First-principles data

## monoclinic TiPt3Si3Ge [Pm]
revTPSS results
remark: doubtful: it includes the strain energy of another functional's geometry
heat of formation: -0.6 eV atom⁻¹